Computed values

rev-vdW-DF2 run on HoSCl (No. 59) finished: longest distance from S to its first shell of neighbours = 2.738 Å
HSE06 run on In2Ga2STe5 (No. 8), +1.5% biaxial strain in the (100) plane finished: longest distance from S to its first shell of neighbours = 2.587 Å, strain normal to the (100) plane = -0.490 %
r2SCAN+D3(BJ) run on C12H4I4O2S4 (No. 2), at 1.5 GPa finished: longest distance from S to its first shell of neighbours = 1.724 Å, change in volume = -8.151 %
r2SCAN+D3(BJ) run on W2VSnS8 (Imm2), -2.25% biaxial strain in the (010) plane finished: longest distance from S to its first shell of neighbours = 2.511 Å, strain normal to the (010) plane = 1.231 %